{"formula": "surface reaction hfac(ads) → CF3C(O)CC(CF3)O(ads) + H(ads) on Ru(0001)", "case": "hfac: hexafluoroacetylacetonate", "xc": "RPBE//rev-vdW-DF2", "activation energy from the adsorbed reactant [eV]": 0.75}